First-principles data

NaAl2GeAs (P3m1) was studied in r2SCAN+rVV10, where its bulk modulus equals 46 GPa. orthorhombic Ag1 Ga1 Hg2 S4 (Pmn21) was studied in r²SCAN, where its bulk modulus equals 61 GPa. Within r²SCAN, K4Ag2InAlAs4 (C2/m) is found to have a bulk modulus of 30 GPa. NiSc4N3 (P4mm) was studied in LDA, where its bulk modulus equals 187 GPa. Within r²SCAN, cubic Cr3 Ga1 Ge1 V3 (Ia-3) is found to have a bulk modulus of 111 GPa. ScNiIn (P-62m) was studied in LDA, where its bulk modulus equals 119 GPa. Within r²SCAN, LiAlSi (F-43m) is found to have a bulk modulus of 64 GPa. Within r²SCAN, Ti4NbO5 (C2/m) is found to have a bulk modulus of 201 GPa. Within r²SCAN, TlPbAl3SiO8 (Pc) is found to have a bulk modulus of 71 GPa. Within r2SCAN+rVV10, SnBi4Sb4Se (I4) is found to have a bulk modulus of 42 GPa. Within r²SCAN, monoclinic Al1 Sr2 (C2/m) is found to have a bulk modulus of 19 GPa. Within r²SCAN, tetragonal Mo1 Si1 Tc2 (P42/mmc) is found to have a bulk modulus of 282 GPa.